First-principles data

CH2C(ads) on nitrogen-terminated ε-TaN(10-11) by optB88-vdW//rev-vdW-DF2 (remark: the same calculation in rev-vdW-DF2 missed its lab check) -> formation energy referenced to gas-phase CH4 and H2 1.31 eV
amorphous InGaZnO4, nearest metal to an H on metal at an O vacancy holding two H (charge +2) by HSE06 ΔSCF on r²SCAN geometries (remark: not checked against measurements; a learned potential made the glass; without the cell's charged background, about 0.2 eV higher per unit of positive charge; some sites aren't minima in HSE06) -> avg. ΔBE(In 3d) (4 In sites, vs. mean In BE of the defect-free film) 0.28 eV, min. ΔBE(In 3d) (4 In sites, vs. mean In BE of the defect-free film) 0.00 eV, In 3d core-level binding energy shift relative to the In average in the defect-free film (maximum over 4 sites where the atom is In) 0.55 eV
beta-gallium(III) oxide, nearest-neighbor V_{Ga}–In_{Ga} pair, in its lowest form at each charge by r2SCAN (remark: the supercell may bias an open shell's anisotropy; not checked against measurements) -> formation energy shift per percent of tensile biaxial (001) strain, q = -2, at E_F = E_V -5 meV/%, strain sensitivity of the charged-state formation energy at the VBM, q = -2, uniaxial tensile stress along [100], signed per unit tensile strain -92 meV/%
a-SiO2 (4.1 OH/nm²), reaction O-H* + HfCp(NMe2)3 → O-Hf(C5H5)(NMe2)2* + HNMe2 (HfCp(NMe2)3 = (cyclopentadienyl)tris(dimethylamido)hafnium) at a full inhibitor layer of (dimethylamino)trimethylsilane (bound by SiMe3(NMe2) + H* → SiC3H9* + C2H7N; 2.8 per nm²), 1.45 nm² cell, gas at 10 Pa by transition-state theory on optB88-vdW//r²SCAN+rVV10 (remark: not checked against measurements; a spectator ligand has slipped on or left its metal; from a constrained structure, not a true saddle; one patch of a glass that a learned potential made; the slab has a lower form; with estimated vibrations) -> log10 of the net turnover frequency in s⁻¹ at 150 °C, neglecting competing reactions -23.1, log10 of the net turnover frequency in s⁻¹ at 250 °C, neglecting competing reactions -19.7, log10 of the net turnover frequency in s⁻¹ at 350 °C, neglecting competing reactions -17.3
a 3-atom W cluster on hydroxylated α-Al2O3(0001), with 15.3 bridging OH per nm², lowest form found, unreacted with the surface by rev-vdW-DF2 (remark: the same calculation in r2SCAN+rVV10 missed its lab check; rests on an intact structure that is metastable against reacting with the surface) -> cluster binding energy per atom vs. separated adatoms on the surface (positive = bound) 3.05 eV, formation energy per atom with respect to bulk metal 4.42 eV, E_b = (E_slab + n E_atom − E_cluster/slab)/n 4.31 eV
outward diffusion of N at the ferromagnetic Co(0001) surface, 2.1 N atoms/nm², from its most stable site 2.15 to 4.3 Å deep to that up to 2.15 Å deep by RPBE on rescaled rev-vdW-DF2 geometries -> overall energy barrier without zero-point correction 1.39 eV
the aqueous cleavage of the Si-O bond of Si(OH)3-OSiH3 (a cluster model of SiO2) by acid hydrolysis with H3O⁺, 3 further explicit waters, etchant at 1 mol/L, associative path by DLPNO-CCSD(T)/CBS//B3LYP-D4 plus ωB97M-V/SMD solvation (remark: this method missed its lab check; probably too high, as the hydronium must stay beside the bond) -> maximum Gibbs energy rise from the reactants or any minimum to a later transition state at 25 °C 91.8 kJ mol⁻¹, log10 k (Eyring, per bond, k in s⁻¹, 25 °C, 1 M etchant) -3.3
freestanding (100)-oriented HfO2 thin film 6 cation layers thick, cut from the ferroelectric orthorhombic Pca2_1 phase, polar axis c, with 1 NH3 taken up on each face per 25 Å² cell by r²SCAN+rVV10 (remark: not checked against measurements; sensitive to the arrangement of H; the k-mesh can miss a band edge) -> IE (higher-E_vac face) 5.96 eV, lower of the two faces' vacuum levels minus the valence band edge energy 4.73 eV, electron affinity (EA) at the higher-vacuum-level face 1.86 eV, E_EA on the low-vacuum-level side of the slab 0.63 eV, calculated band-gap energy (counting any surface states) 4.10 eV
gaseous Hacac⁻, doublet, anion of: acetylacetone (enol) by ωB97X-D3(BJ) (remark: more diffuse functions might bind the anion more; the ion is at best metastable) -> q_Hirshfeld per CH3 group -0.07 e, min. Hirshfeld charge, single C atom (no C–H bond) -0.06 e, max. Hirshfeld charge per C atom bearing no H -0.05 e, OH group charge (Hirshfeld) -0.16 e, CH group charge (Hirshfeld) -0.18 e, Hirshfeld charge of the O atom with no attached H -0.40 e
tetragonal (P4mm) PbZr0.5Ti0.5O3(001) sandwiched between short-circuited Pt(001) electrodes, 17 cation planes thick, ending in PbO, ordered alloy, fcc Pt strained to fit the film, abrupt single-domain model by LDA on r²SCAN+rVV10 geometries (remark: not checked against measurements) -> out-of-plane electric field in the film (negative when opposite to the polarization) -1.4 MV/cm
zinc blende Ge0.5Si0.5, Sn_{Si}, ordered model, neutral, 1e20 defects/cm³ by HSE06 (partly with r²SCAN force constants) + T-matrix and Boltzmann transport (remark: the same calculation in r2SCAN missed its lab check; the real, disordered material conducts heat much less well) -> phonon thermal conductivity at 300 K with the defect's mass mismatch but unchanged force constants 61.5 W/(m K), lattice thermal conductivity κ_L at 300 K including only the force-constant perturbation of the defect 107 W/(m K)
a-In–Ga–Zn–O with cation ratio In:Ga:Zn = 1:1:4, Zn atom (bonded to 4 O at 1.95 to 2.00 Å), defect-free, quenched sample 3 by r²SCAN with semicore states (remark: such values missed their lab check; a learned potential made the glass) -> C_Q(⁶⁷Zn) 12.1 MHz
Si (silicon) (Fd-3m), positive (interstitial-type) Frank partial with an Mg interstitial, Burgers vector 1/3⟨111⟩, line along ⟨110⟩, fault plane (111), core structure: 5/7 ring, with every atom fourfold, one defect per 15.4 Å of line by dielectric-dependent r²SCAN hybrid on r²SCAN geometries (remark: the same calculation in r2SCAN missed its lab check) -> binding energy to the dislocation (positive = attractive) for a mid-gap Fermi level, charge state 0 at the core and +2 in the bulk 0.82 eV
P_Mo substitutional defect at the coincidence-site interface of tetragonal-phase MoSi2(110) and Ta-terminated WC-structured TaN(0001), most stable site, one solute atom per 0.71 nm², matched at 4:9 surface cells, rotated by 0.1°, TaN strained by 2.8% and 2.5% by r2SCAN (remark: an idealized interface, with no sites tried inside the TaN) -> shortest P-Si distance from the solute 2.31 Å, shortest P-Mo distance from the solute 2.60 Å, shortest P-Ta distance from the solute 2.69 Å, net Bader charge of the P solute -1.37 e, V_Voronoi of the P solute 14.7 Å^3
Ru(dmbd)(CO)3 adsorbed on Ru(0001) precovered with 3.8 NH per nm², 1.59 nm² cell, dmbd: 2,3-dimethylbutadiene by optB88-vdW//rev-vdW-DF2 (remark: the same calculation in rev-vdW-DF2 missed its lab check on clean surfaces; a ligand is bound by another atom than usual; an adsorbed state may be short-lived) -> adsorption energy relative to that on the clean surface (positive = destabilized) 0.64 eV
clean Ge(001)-(2×1), reaction AsH3(g) → AsH2* + H* (dissociative adsorption; AsH2 goes to the Ge atom and H to the Sn atom) at neighbouring atoms of two dimers in one row (bare Ge and bare Sn), 2.56 nm² cell by RPBE//r²SCAN+rVV10 (remark: r2SCAN+rVV10 missed its lab check on barriers; the adsorbed state is at another site) -> E_a (relative to the adsorbed state) 0.67 eV
β-silicon nitride, nearest-neighbor H_{i}–P_{Si} pair, net spin 1 μB at charge -1 and 0 μB at charge -2 by r2SCAN (remark: it has rearranged away from the named sites; one charge is never the lowest (negative U); such values missed their lab check) -> relaxation energy in charge state -1, from the equilibrium geometry of charge state -2 1.24 eV, Huang-Rhys parameter for charge state -1, from the relaxed geometry of charge state -2 25, effective phonon energy ħΩ in charge state -1, along the -1/-2 configuration coordinate 44 meV, relaxation energy in charge state -2, from the equilibrium geometry of charge state -1 1.20 eV, Huang-Rhys parameter for charge state -2, from the relaxed geometry of charge state -1 21, effective phonon energy ħΩ in charge state -2, along the -1/-2 configuration coordinate 52 meV
Mo(110) with half a monolayer of O adsorbed at three-fold hollows in a (2×1) pattern, C atom (in C8H10O2Ru; bonded to 2 H, C and Ru; one of 2 alike) of reacted tricarbonyl(2,3-dimethylbutadiene)ruthenium (split into C8H10O2Ru (on Mo and O) and CO (on Mo)), coverage 0.89 per nm² by r²SCAN ΔSCF on r²SCAN+rVV10 geometries (remark: its lab check passed, but had no case like this; other products may be lower) -> BE(C 1s) relative to the Fermi edge with single-line experimental calibration 283.86 eV
gas-phase reaction e + GaO → O⁺ + Ga + 2e by PBE0-D3(BJ)//ωB97X-D3(BJ) (remark: not checked against measurements) -> thermodynamic threshold energy at 0 K 17.86 eV
Nb (niobium metal) (Im-3m), off-center H on the Nb site by r2SCAN -> ΔV_rel, 216-site supercell -7.2 Å^3, distance from the point-defect atom to the closest niobium atom 1.94 Å, off-center displacement of the H defect atom 1.44 Å, Q_Bader(H), defect atom -0.59 e
gaseous MoCpH(CO)2, name: dicarbonyl(cyclopentadienyl)hydridomolybdenum by binary-encounter-Bethe (BEB) theory on Hartree-Fock orbitals with an ωB97M-V threshold (remark: not checked against measurements; Hartree-Fock's electronic state may differ from DFT's; a ground state's spin is unsure) -> total ionization cross section at an incident electron energy of 50 eV 20.0 Å², total ionization cross section at an incident electron energy of 70 eV 21.4 Å², total ionization cross section at an incident electron energy of 100 eV 21.1 Å², total ionization cross section at an incident electron energy of 200 eV 17.1 Å², total ionization cross section at an incident electron energy of 500 eV 10.3 Å², total ionization cross section at an incident electron energy of 1000 eV 6.27 Å²
a-In–Ga–Zn–O with cation ratio In:Ga:Zn = 4:2:3, O atom (of a hydroxyl; neighbours Zn at 1.98 Å (which has 4 O), In at 2.17 Å (5 O), In at 2.58 Å (5 O); H at 0.982 Å; 0.98 Å from the defect) at interstitial H (charge +1; as a hydroxyl; nearest metals Zn at 2.5 Å, In at 2.6 Å, In at 2.9 Å, In at 3.1 Å and Ga at 3.2 Å) by r²SCAN ΔSCF (remark: a learned potential made the glass; without the cell's charged background, about 0.2 eV higher per unit of positive charge) -> O 1s chemical shift in binding energy, referenced to the average of all O sites in the defect-free film 1.86 eV
FeSi-type rhodium silicide by RPBE (remark: not checked against measurements) -> A_FS (sum of spin-up and spin-down) 4.22 Å⁻², mean Fermi velocity v_F 3.02 ×10⁵ m/s, DOS at E_F 0.148 states/(eV atom)
uncovered Co(0001) compared with a SiOCH surrogate, methylated amorphous SiO2 carrying 2.8 Si-bound CH3 and 1.4 OH per nm², initial uptake of bis(ethylcyclopentadienyl)ruthenium after the inhibitor ethanol (100 Pa; a full layer wherever it stays), precursor at 10 Pa by transition-state theory on optB88-vdW//r²SCAN+rVV10 (no better than guessing on published processes) (remark: r2SCAN+rVV10 missed its lab check on sticking probabilities; first steps on ideal surfaces, not a film's selectivity; one patch of a glass that a learned potential made; the limits are for a further step that takes 1 s or no time; the slab may have a lower form; this approach missed its lab check on selectivity; uptake on Co(0001) is rough; uptake on SiOCH is rough) -> lower limit of log10 r_uptake(Co(0001)) − log10 r_uptake(SiOCH) at 150 °C -13.5, upper limit of log10 of the uptake rate on Co(0001) over that on SiOCH at 150 °C -9.9
monoclinic ZrO2 (P21/c), interstitial N, charge -2, spin 1/2, about C1 symmetry, nucleus: O with 4 Zr at 2.11 to 2.27 Å, 2.67 Å from the atom with the most spin by HSE06 (remark: this charge is never the stable one) -> ¹⁷O HFC principal value A_ii (lowest in magnitude) -8.08 MHz, intermediate-magnitude principal value of the ¹⁷O hyperfine tensor -8.21 MHz, principal component of A(¹⁷O) with the largest absolute value -15.3 MHz, core-polarisation term of the isotropic ¹⁷O HFCC 1.59 MHz
removal of one chlorine atom from an isolated ClCO molecule to leave CO by r²SCAN-D4//ωB97X-D3(BJ) (remark: not checked against measurements) -> bond dissociation energy at 0 K 0.79 eV
WF5(NH2)⁺ → WF5⁺ + NH2 (gas phase) by ωB97M-V//ωB97X-D3(BJ) (remark: not checked against measurements) -> D(0 K) 2.13 eV
the gas-phase dissociative ionization e⁻ + WCl2Br → WCl2 + Br⁺ + 2 e⁻ by B2GP-PLYP-D3(BJ)//ωB97X-D3(BJ) (remark: not checked against measurements; a ground state's spin is unsure) -> thermodynamic threshold energy at 0 K 15.59 eV
gaseous SiH2(NiPr2), name: (diisopropylamido)dihydridosilicon by B2GP-PLYP-D3(BJ)//ωB97X-D3(BJ) (remark: not checked against measurements) -> first vertical ionization energy 6.65 eV, adiabatic ionization energy (AIE) 5.90 eV, EA_v 0.21 eV, adiabatic electron affinity EA_ad 0.97 eV, anion vertical detachment energy 1.75 eV
freestanding (111)-oriented Hf0.5Zr0.5O2 thin film 3 cation layers thick, cut from the ferroelectric orthorhombic Pca2_1 phase, polar axis c, Hf and Zr in alternate planes, with 4 H2O taken up on each face per 45 Å² cell by PBEsol on r²SCAN+rVV10 geometries (remark: not checked against measurements) -> energy of the parent bulk crystal relative to the bulk monoclinic (P21/c) phase 55.2 meV per cation
porous organosilicate glass (SiCOH) with two methyl groups to three Si (modelled as Si27C18O45H54), one Ar atom, at one cell's bottleneck, centred 2.81 Å from the nearest atom of the undisturbed glass, closest contact Ar to H 2.88 Å by r²SCAN+rVV10 (remark: not checked against measurements; the glass is a bond-switching model; the top is approximate, as no saddle converged) -> E_TS − E_gas for permeation (TS: highest point of the easiest path through the glass, gas: free-gas reference state) -0.11 eV, bottleneck energy of the easiest diffusion path through the glass, relative to the most stable site 0.08 eV, ZPE correction to the permeation barrier 0.01 eV